Computed values

compound  system  method  Wiberg bond order from Ce to the ligand's phenolic O  Wiberg bond order from Ce to the ligand's carboxyl O  lowest Wiberg bond order from Ce to water  highest Wiberg bond order from Ce to water
Ce(C7H4O3)(H2O)6⁺ (aq)  square antiprismatic, doublet, ligand bound by 1 carboxyl O and 1 phenolic O; ligand, in any protonation state: salicylate  ωB97M-V/SMD//B3LYP-D4 with no outer waters  0.63  0.51  0.25  0.29